DFT-LDA run on Ge-doped t-ZrO2 (P42/nmc, 6.25% Ge on cation sites), Zr30Ge2O64 SQS supercell, one configuration, matched to the polar phase's (111) plane at +2% biaxial strain, own lowest-energy orientation (remark: the same calculation in r2SCAN+rVV10 missed its lab check) finished: tr(ε^S)/3 (static, relative) = 39.2, strain-clamped static relative permittivity normal to the film, c axis at about 55° to the normal = 29.3, lowest principal clamped static permittivity ε^S = 20.4, intermediate principal static κ at fixed strain = 36.4, largest principal static εr at constant strain = 60.8
r2SCAN+rVV10 run on cerium-doped HfO2, monoclinic P21/c polymorph, 9.38% cation-site doping, fully relaxed Hf29Ce3O64 supercell, one special quasi-random structure finished: tr(ε^S)/3 (static, relative) = 18.7, lowest principal clamped static permittivity ε^S = 15.7, intermediate principal static κ at fixed strain = 19.3, largest principal static εr at constant strain = 21.1